Simulation summary

Q: What does r2SCAN meta-GGA give for Ni_{Si} in 3C-SiC (No. 216) (charge +2)?
A: The off-center displacement of Ni is 0.00 Å.